According to PBEsol ΔSCF on r2SCAN geometries, the yttrium–oxygen complex (Y_Al–O_i) in corundum (Al2O3) (charge 0, atom: O with 1 O at 1.43 Å, 1 Al at 1.72 Å and 1 Y at 2.36 Å, part of the defect) (remark: such values missed their lab check) has an O 1s core-level shift relative to the perfect crystal of 1.12 eV.